DFT results

HSE06 on r2SCAN geometries run on a-InGaZnO4 obtained at a quenching rate of 3 K ps⁻¹, H atom (neighbours Ga at 1.52 Å (which has 3 O), Zn at 2.18 Å (4 O); nearest O at 2.04 and 2.60 Å) at an O vacancy holding one H (charge -1; as H on metal; the missing O was bonded to 1 In, 1 Ga and 2 Zn; nearest metals Ga at 1.2 Å, Ga at 1.7 Å, Ga at 2.8 Å, Zn at 3.0 Å and In at 3.3 Å) (remark: such values missed their lab check, which had only other elements; a learned potential made the glass; it may ionize in a larger cell; metals trap two of the electrons, and in HSE06 such forms are almost never as stable as charge +1) finished: ²H NMR quadrupolar coupling parameter C_Q = 0.078 MHz, electric field gradient asymmetry parameter = 0.13